DFT results

hybrid DFT (HSE06) predicts that OS$_{2}$Sc$_{2}$ (space group #129) (+1.2% biaxial strain in the (001) plane) has a theoretical direct gap E$_{g}$,dir of 0.837 eV. hybrid DFT (HSE06) predicts that PtS$_{6}$Se$_{2}$Zr$_{3}$ (space group #166) (+0.8% uniaxial strain along [0001]) has a theoretical direct gap E$_{g}$,dir of 1.206 eV, an energy difference ΔE with respect to the unstrained lattice of 0.291 meV per atom and a longitudinal stress in uniaxial tension (+) or compression (−) of 0.561 GPa. WC predicts that Al$_{2}$CuSbSe$_{2}$ (space group #119) has a theoretical direct gap E$_{g}$,dir of 0.163 eV. DFT-LDA gives PbTe$_{2}$Zn (space group #160) (+2% biaxial strain in the (0001) plane) a theoretical direct gap E$_{g}$,dir of 0.701 eV. r²SCAN+D3(BJ) predicts that F (space group I-43m) has a theoretical direct gap E$_{g}$,dir of 3.308 eV. PBEsol+D3(BJ) gives ordered Cs$_{0.4}$Na$_{0.2}$Li$_{0.4}$Br (space group #1) (+1.5% uniaxial strain along [100]) (remark: doubtful: the cell's symmetry or starting geometry may have kept it from a lower structure) a theoretical direct gap E$_{g}$,dir of 4.086 eV. rVV10 predicts that C$_{4}$H$_{4}$N$_{8}$O$_{2}$ (space group #14) has a theoretical direct gap E$_{g}$,dir of 2.171 eV. hybrid DFT (HSE06) predicts that CaGa$_{2}$Se$_{2}$Te$_{2}$ (space group #66) (+2.4% biaxial strain in the (001) plane) has a theoretical direct gap E$_{g}$,dir of 1.863 eV, a hole effective mass m$_{h}$* harmonically averaged over directions of 0.555 m_e, an energy difference ΔE with respect to the unstrained lattice of 7.886 meV per atom and a ⟨σ$_{∥}$⟩ (tension positive) of 1.756 GPa. hybrid DFT (HSE06) gives ordered NaIn$_{0.5}$Al$_{0.5}$Se$_{2}$ (space group #82) a theoretical direct gap E$_{g}$,dir of 3.002 eV. PBE0 gives Cl$_{6}$MgZn$_{2}$ (space group #12) (-0.75% biaxial strain in the (001) plane) a theoretical direct gap E$_{g}$,dir of 6.816 eV. HISS predicts that SSe$_{5}$Sn$_{2}$Zr (space group #156) has a theoretical direct gap E$_{g}$,dir of 1.842 eV. DFT (PBEsol) gives In2Ga2B4AsP7 (space group P1) (P1 order with 32% unlike pairs) (remark: doubtful: a label or description may not fit the structure that was computed) a theoretical direct gap E$_{g}$,dir of 0.285 eV. evGW0@r²SCAN gives CaIn2S4 (space group I422) a theoretical direct gap E$_{g}$,dir of 3.778 eV. Measurements on CaIn2S4 (Fd-3m) find a band gap of 1.98 eV. CAM-B3LYP gives BeCd3S4 (space group I-42m) a theoretical direct gap E$_{g}$,dir of 5.387 eV. rev-vdW-DF2 predicts that S$_{6}$Sn$_{2}$Zr (space group #164) (on the lattice of ZrSn2Se6) has a theoretical direct gap E$_{g}$,dir of 1.242 eV. hybrid DFT (HSE06) predicts that Pb5HgS3Te3 (space group P3m1) has a theoretical direct gap E$_{g}$,dir of 1.141 eV and a median ħω of optical transitions of 2.728 eV. DFT (r2SCAN) gives Cd$_{2}$MgTe$_{3}$ (space group #9) (+1% uniaxial strain along [010]) a theoretical direct gap E$_{g}$,dir of 1.737 eV. HSE06+D3 predicts that C$_{4}$H$_{5}$N$_{3}$O$_{2}$ (space group #1) (at 2 GPa) has a theoretical direct gap E$_{g}$,dir of 3.072 eV and a hole effective mass m$_{h}$* harmonically averaged over directions of 1.266 m_e. WC predicts that Li$_{2}$Se$_{4}$SnSr (space group #121) has a theoretical direct gap E$_{g}$,dir of 1.432 eV. hybrid DFT (HSE06) gives PSb$_{2}$Sr$_{3}$ (space group #189) (on the lattice of Ba3Sb2P) a theoretical direct gap E$_{g}$,dir of 1.216 eV. hybrid DFT (HSE06) gives CdIn$_{2}$O$_{6}$Si (space group #146) (+4.5% uniaxial strain along [0001], other dimensions held) a theoretical direct gap E$_{g}$,dir of 2.680 eV. DFT (PBEsol) gives O$_{8}$Pb$_{2}$Sn$_{3}$ (space group #12) a theoretical direct gap E$_{g}$,dir of 2.176 eV. DFT (PBEsol) predicts that ordered MgSiSb$_{0.5}$P$_{0.5}$As (space group #5) (on the lattice of Cd2Si2SbPAs2) has a theoretical direct gap E$_{g}$,dir of 1.017 eV. r²SCAN+D3(BJ) predicts that C$_{2}$CuN$_{3}$ (space group #63) has a theoretical direct gap E$_{g}$,dir of 2.424 eV. evGW0@r²SCAN gives Sn3Si3N8 (space group C2) (+1.5% uniaxial strain along [001], other dimensions held) a theoretical direct gap E$_{g}$,dir of 3.010 eV. DFT (PBEsol) predicts that CdSc2SnO6 (space group R3) (+1% uniaxial strain along [0001], other dimensions held) has a theoretical direct gap E$_{g}$,dir of 2.611 eV. r²SCAN0 gives CuAu-ordered CuInS$_{2}$ (space group #115) (+1% uniaxial strain along [110]) a theoretical direct gap E$_{g}$,dir of 2.094 eV and a median ħω of optical transitions of 7.073 eV. Measurements on unstrained CuInS2 (I-42d) find a band gap of 1.53 eV (bulk). B1WC gives ClHSTi (space group #160) (+0.8% biaxial strain in the (0001) plane) a theoretical direct gap E$_{g}$,dir of 2.377 eV. DFT (PBEsol) gives ordered Ba$_{0.25}$Sr$_{0.5}$Ca$_{0.25}$Te (space group #10) a theoretical direct gap E$_{g}$,dir of 1.441 eV. DD-PBE0 gives KOTl (space group #12) (-2.4% uniaxial strain along [010]) a theoretical direct gap E$_{g}$,dir of 2.974 eV. mBEEF gives baddeleyite-type O$_{2}$Ti (+1% uniaxial strain along [010]) a theoretical direct gap E$_{g}$,dir of 2.886 eV. As measured, unstrained O2Ti (anatase, I41/amd) has a smallest direct gap of 3.5 eV. HSE06+D3(BJ) predicts that C2H6Zn (space group P21/c) has a theoretical direct gap E$_{g}$,dir of 5.718 eV.